DFT results

tetragonal ZnBeGe<sub>2</sub>As<sub>4</sub> in I-4, tetragonal, substitutional Li impurity at the Zn site (Li<sub>Zn</sub>), in the growth environment that most promotes this defect; r²SCAN with HSE06 band edges; ΔH<sub>f</sub> (E<sub>F</sub> = E<sub>VBM</sub> + E<sub>g</sub>/2) 0.31 eV